First-principles data

hexagonal CaNi2Zn3 (P6/mmm, no. 191) by r²SCAN+rVV10 -> net spin moment 0.00 μ_B/atom